Calculated properties

Compound	System	Theory	Closest H-Cu approach [Å]	net atomic charge of the H solute from Bader analysis [e]	Expansion normal to the boundary relative to the clean boundary [Å]
H-doped Σ13 (510)[001] symmetric tilt GB in fcc Cu	interstitial, 3.07 solute atoms per nm²	r²SCAN	1.73	-0.29	0.07